{"compound": "the gas-phase dissociative ionization e⁻ + ReO2(OMe) → ReO(OMe)⁺ + O + 2 e⁻", "method": "r²SCAN-D4//ωB97X-D3(BJ)", "remark": "not checked against measurements", "thermochemical reaction threshold ΔE(0 K) [eV]": 15.06}
{"compound": "amorphous 1:3:2 indium-gallium-zinc oxide", "system": "Ga atom (bonded to 5 O at 1.86 to 2.05 Å), pristine structure from quench run 2", "method": "DFT-r2SCAN", "remark": "such values missed their lab check; a learned potential made the glass", "quadrupole interaction constant C_Q of the ⁷¹Ga nucleus [MHz]": 26.8, "asymmetry η_Q of the quadrupole coupling tensor": 0.50}
{"compound": "α-cristobalite SiO2(101) with 4.9 single silanols per nm²", "system": "Cl atom (in CH3AlCl; bonded to Al; accepting an H bond from O) of the adsorbed product of the step O-H* + AlMe2Cl → O-AlMeCl* + CH4, coverage 0.61 per nm²", "method": "HSE06 ΔSCF on r²SCAN+rVV10 geometries", "remark": "not checked against measurements; the product may have lower forms", "core-level Cl 2p3/2 binding-energy shift (relative to Cl bonded to Al in gaseous AlMe2Cl) [eV]": -0.48}
{"compound": "clean NiAl(110)", "system": "surface Al atom (bonded to 6 Ni and 3 Al, and to F and S of the adsorbate; 0.1 Å above the adsorbate-free surface's top heavy atom) beside reacted SF4 (split into S (on Al and Ni), 2 × F (on Al and Ni) and 2 × F (on Al)), areal coverage of 1.08 per square nanometer", "method": "r²SCAN ΔSCF on r²SCAN+rVV10 geometries", "remark": "its lab check passed, but had no case like this; its calibration, in a metal, may not carry over; other products may be lower", "Al 2p3/2 XPS peak position on a Fermi-referenced binding-energy scale calibrated with one measured line [eV]": 73.31}
{"compound": "hydroxylated m-ZrO2(-111), bridging OH coverage 4.5 nm⁻²", "system": "reaction O-H* + HfCp2Me2 → O-Hf(C5H5)2Me* + CH4 (HfCp2Me2 = bis(cyclopentadienyl)dimethylhafnium), cell footprint 1.33 nm²", "method": "r²SCAN+rVV10", "remark": "this method missed its lab check on barriers; includes a rearrangement of the surface", "energy barrier with respect to the adsorbed state [eV]": 0.42}
{"compound": "Pt_2 on clean distorted-cubic TaN(100)", "system": "putative global minimum, unreacted with the surface", "method": "r²SCAN+rVV10", "remark": "this method missed its lab check; rests on an intact structure that is metastable against reacting with the surface; the slab's magnetism may be an artefact; a soft, vacancy-free slab, unlike the real crystal", "excess energy per atom relative to the bulk metal [eV]": 0.79, "cohesive energy per atom of the adsorbed cluster, including its bonding to the surface, vs. free atoms (positive = bound) [eV]": 5.32}
{"compound": "a single Pd adatom on bare GaN(10-10)", "method": "HSE06//r²SCAN+rVV10", "remark": "the same calculation in r2SCAN+rVV10 missed its lab check on barriers", "minimum activation energy for surface diffusion by hopping [eV]": 0.515, "E_d (hopping, second easiest direction) [eV]": 0.702}
{"compound": "the reaction Al(N(CH3)2)(C2H5)* → Al(N(CH3)2)* + C2H5* on Al-terminated Al3Ti(110)", "method": "r²SCAN+rVV10//rev-vdW-DF2", "remark": "the same calculation in rev-vdW-DF2 missed its lab check; the top lies below the separated reactants or products", "barrier height from the adsorbed reactant to the transition state [eV]": 0.97}
{"compound": "one Pt atom on free-standing monolayer 1H-MoSe2 with one Mo vacancy", "system": "at the transition state for passing through", "method": "r²SCAN+rVV10", "distortion energy of the sheet [eV]": 0.31}
{"compound": "N3≡Si• dangling bond near the Si3N4/GaN polar-face interfaces", "system": "1.0 Å into the amorphous Si3N4 from interface 2, the N face, (000-1), of GaN against Si3N4, total charge 0, reaction: Si-H + NH3 → Si-NH2 + H2", "method": "r²SCAN+rVV10", "remark": "one path at one site in one model; not checked against measurements", "initial-state energy E_IS referenced to the isolated neutral passivated dangling bond and NH3(g) [eV]": -0.13, "ΔE_TS relative to a lone neutral passivated DB and NH3 gas [eV]": 1.89, "energy of the final state with respect to the neutral passivated site alone and a free NH3 molecule [eV]": 0.70}
{"compound": "ScCl3 adsorbed on the Al/Sc-terminated (111) surface of Al3Sc precovered with Al at 16.4 nm⁻²", "system": "1.16 nm² of surface per periodic cell", "method": "RPBE//rev-vdW-DF2", "remark": "the same calculation in rev-vdW-DF2 missed its lab check on clean surfaces; the surface itself rearranges", "chemisorption or physisorption energy (negative if bound) [eV]": -1.74, "adsorption energy difference from the bare surface (positive if weaker) [eV]": 0.08}
{"compound": "AlN(10-10) with all Al on-top sites singly occupied by NH2 and all N on-top sites by H", "system": "band of the scissor of NH2 bonded to Al and Hf (mixed with the scissor of NH2 bonded to Al; one mode per cell) at the reacting site after the step N-H* + HfCl4 → N-HfCl3* + HCl, cell covering 0.9 square nanometres", "method": "DFT-PBEsol", "remark": "the product may have lower forms", "harmonic frequency [cm⁻¹]": 1472}
{"compound": "isolated neutral P–Ba atom pair", "system": "lowest-energy state found, zero impact parameter, as a function of c.m. collision energy", "method": "scalar-relativistic MP2", "remark": "not checked against measurements; less sure, as one determinant describes the pair poorly", "minimum interatomic separation R_min in a collision at 10 eV [Å]": 1.692}
{"compound": "[Cd(C3H4N2)(OH)(H2O)4]⁺(aq)", "system": "octahedral, singlet, ligand bound by 1 ring N, protonated at ring N; ligand, in any protonation state: imidazole", "method": "B3LYP-D4/C-PCM with no outer waters", "distance from the Cd center to the ligand's coordinated ring nitrogen [Å]": 2.228, "Cd–O_OH distance [Å]": 2.137, "shortest cadmium–water bond length [Å]": 2.478, "longest Cd–OH2 bond length [Å]": 2.491}
{"compound": "Ir (iridium)", "space_group": "Fm-3m", "system": "under (110)[1-10] shear, all other stress components relaxed", "method": "DFT-PBEsol", "τ_true at shear strain γ = 1.4% [GPa]": 2.72, "τ_true at shear strain γ = 3.5% [GPa]": 6.81, "τ_true at shear strain γ = 7% [GPa]": 13.4, "τ_true at shear strain γ = 10.5% [GPa]": 19.4}
{"compound": "H-covered Si(001)-2×1 with rebonded SB steps", "system": "reaction Si2H6(g) + H* → SiH3* + SiH4(g) (exchange with a surface group; the molecule's Si atom gives one of its own H atoms to the leaving group, and takes the surface's) at a surface Si atom that is rebonded to a step, 4.73 nm² cell", "method": "RPBE//r²SCAN+rVV10", "remark": "not checked against measurements", "E_ads before reaction (negative = bound) [eV]": 0.35, "reaction energy ΔE, separated reactants → separated products [eV]": -0.11, "E(adsorbed products) − E(separated reactants), before desorption [eV]": 0.02, "desorption energy E_des (gaseous product) [eV]": -0.13}
{"compound": "amorphous 2:1:3 indium-gallium-zinc oxide", "system": "O atom (bonded to 3 In and 1 Zn; 2.99 Å from the defect) at interstitial H (charge -1; as a hydroxyl; nearest metals Zn at 2.5 Å, Zn at 2.6 Å, In at 2.7 Å, In at 2.9 Å and Zn at 2.9 Å)", "method": "DFT-r2SCAN", "remark": "not checked against measurements; a learned potential made the glass; it may ionize in a larger cell; metals trap two of the electrons, and in HSE06 such forms are almost never as stable as charge +1; without the cell's charged background, about 0.2 eV higher per unit of positive charge; with the core hole its sign may differ", "initial-state oxygen 1s core-electron binding energy minus its mean value in the film without defects [eV]": 0.10, "initial-state O 1s core-level binding energy shift relative to the same atom in the defect-free structure [eV]": -0.28}
{"compound": "wurtzite Al0.67Sc0.33N with Y on 16.7% of the cation sites", "system": "stress-free, one quasi-random Al24Sc16Y8N48 cell, single domain", "method": "DFT-PBEsol", "remark": "the same calculation in r2SCAN+rVV10 missed its lab check", "piezoelectric tensor component d33 [pm/V]": 59.5, "piezoelectric tensor component d31 [pm/V]": -21.5, "piezoelectric tensor component d15 [pm/V]": -2.5, "thin-film piezoelectric coefficient d33,f along c, substrate-clamped [pm/V]": 21.82}
{"compound": "C (carbon)", "space_group": "Fd-3m", "system": "(111) ISF, in-plane biaxial strain of +2% (positive = tensile), periodic array with 47 Å spacing", "method": "DFT-r2SCAN", "remark": "not checked against measurements; a shift away from the gap comes only from the repetition", "computed BGN [eV]": 0.017, "VBM shift relative to the perfect crystal [eV]": 0.044, "ΔE_c relative to the perfect crystal (positive = higher in energy) [eV]": 0.027}
{"compound": "SiMe3(NMe2) adsorbed on a free monolayer of WS2", "system": "intact molecule, surface coverage 0.72 nm^-2", "method": "r²SCAN+rVV10", "d_min(H_ads···S_surf), nonbonded [Å]": 2.88, "largest Si-N bond length change upon adsorption [Å]": 0.012}
{"compound": "antipolar Pbca-Hf0.5Zr0.5O2 with 3.12% of the host cations replaced by lanthanum and 3.12% by tantalum", "system": "unstressed, disorder represented by a single Hf15Zr15LaTaO64 quasirandom cell", "method": "DFT-r2SCAN", "remark": "not checked against measurements", "shortest cell edge in the pseudocubic setting [Å]": 5.043, "intermediate pseudocubic lattice constant [Å]": 5.097, "longest pseudocubic axis [Å]": 5.259}
{"compound": "α-AlF3(01-12) with an added AlF3 monomer", "system": "ligand transfer F* + AlCl2(CH3) → Cl* + AlFCl(CH3), which hands Cl to the added Al atom (originally bonded to 5 F), simulation cell with a 1.92 nm² cross-section parallel to the surface", "method": "transition-state theory on HSE06-D3(BJ)//r²SCAN+rVV10", "remark": "r2SCAN+rVV10 missed its lab check on barriers; a higher saddle may lie on the way; a lower path may exist; the barrier may be largely the molecule's release from another site", "log10 of the first-order rate constant in s⁻¹ for reaction of the adsorbed reactant at 150 °C": -21.9, "log10 of the first-order rate constant in s⁻¹ for reaction of the adsorbed reactant at 250 °C": -15.1, "log10 of the first-order rate constant in s⁻¹ for reaction of the adsorbed reactant at 350 °C": -10.4}
{"compound": "H⁻ formation from gaseous WHCl by electron-induced ion-pair dissociation, leaving WCl⁺", "method": "PBE0-D3(BJ)//ωB97X-D3(BJ)", "remark": "not checked against measurements", "thermochemical reaction threshold ΔE(0 K) [eV]": 10.28}
{"compound": "bare anatase TiO2(001)", "system": "etch step Br2(g) → Br and Br, at the surface (Br2 breaking its Br-Br bond), simulation cell with a 1.28 nm² cross-section parallel to the surface", "method": "rev-vdW-DF2//r²SCAN+rVV10", "remark": "not checked against measurements", "E_ads before reaction (negative = bound) [eV]": -0.93}